{"compound": "aqueous [Ge(C6H5O)(OH)5]²⁻", "system": "octahedral, singlet, ligand bound by 1 phenolic O; ligand, in any protonation state: phenolate", "method": "ωB97M-V/SMD//B3LYP-D4 with no outer waters", "WBI(Ge–O), ligand phenolic group": 0.44, "lowest Ge–OH Wiberg bond index": 0.55, "highest WBI among the Ge–OH bonds": 0.57}